Q: What does r2SCAN give for a phosphorus dopant on an oxygen site (PO) (site 3 of 3) in AuAgBa4O6 (Cmcm, No. 63) (1 out of 12)?
A: The unit cell dimension a is 13.44 Å, the b-axis length is 5.949 Å, the length of lattice vector c is 11.58 Å, the average nearest-neighbor distance at the doped site is 2.282 Å and the per-atom volume change ΔV/V_0 is 5.215 %.